Simulation summary

AgGaTe2 in I-42d; DFT (r2SCAN); optical dielectric constant calculated with r2SCAN: 9.84; vs experiment: electronic permittivity = 11 (chalcopyrite, along c)
SmAlO3 in Pnma; DFT (r2SCAN); optical dielectric constant calculated with r2SCAN: 4.09